First-principles data

beta-Ga2O3, ε_biax = +1.5% in the (010) plane / r2SCAN / longest O–neighbour distance in the first coordination sphere: 2.081 Å / out-of-plane strain ε_⊥ for the (010) orientation: -0.835 %